First-principles data

| Compound | Space group | System | Functional | Result |
|---|---|---|---|---|
| Ag | Cmmm | - | r2SCAN+rVV10 | ΔHf 0.1 eV atom⁻¹ |
| Sc3BO6 | Pnma | interstitial H | the study of a defect (r2SCAN, against HSE06's band edges) | E_f(defect) at EF = (EV + EC)/2 for the most favorable chemical potentials 0.44 eV |
| YHf2Re6 | I4_1/amd | (116)-oriented surface | r2SCAN meta-GGA | E_surf 2.8 J/m² |
| MgNb2O4 | Pbcn | - | r2SCAN meta-GGA | ΔHf -2.7 eV atom⁻¹ |
| ThTeSe | Pnma | - | HSE06 hybrid DFT | computed band gap 0.6 eV |
| Ir8As8Te3Se5 | R3 | - | r2SCAN+rVV10 | net magnetic moment μ 0.0 μB/atom |
| La2OS2 | R-3m | - | r2SCAN+rVV10 | cell volume per atom 24 Å³ per atom |
| Ta2CN | I4_1/amd | (100)-oriented surface | r2SCAN meta-GGA | workfunction 3.4 eV |